Calculated properties

m-hafnium(IV) oxide, point defect v_Hf, total magnetic moment 1 μB for q = -1 and 0 μB for q = -2, metastable configuration at q = -1
functional: HSE06 + one-dimensional multiphonon theory
remark: one charge is never the lowest (negative U); the host also self-traps holes; from an extrapolated curve; near or past the s-wave limit, so it only shows fast capture; depends on where the coupling is taken; such values missed their lab check badly, and real capture can be far faster
hole capture cross-section σ_p at room temperature via direct multiphonon emission, defect charge q = -2 before capture: 1.6e-13 cm²
hole capture cross-section σ_p at 150 K via direct multiphonon emission, defect charge q = -2 before capture: 2e-13 cm²
hole capture cross-section σ_p at 450 K via direct multiphonon emission, defect charge q = -2 before capture: 1.4e-13 cm²
C_p (300 K, direct multiphonon capture, defect charge q = -2 before capture): 1e-06 cm³/s
activation energy of the hole capture cross section near 300 K for charge state -2: -0.01 eV